Computed values

an NbOI2-type monolayer of NbOI2, relaxed from a polar start; r2SCAN (remark: not checked against measurements); lattice constant along the metal-oxygen chain axis 3.916 Å; lattice constant along the halogen-bridged axis 7.550 Å; geometric thickness (between the outermost planes of atomic centers) 4.59 Å; metal dimerization (long minus short metal-metal distance across the halogen bridges) 1.279 Å; 2D polarisation P$_{∥}$ parallel to the layer 135 pC/m; mean effective charge of a metal cation over its polar off-centre shift 9.4 e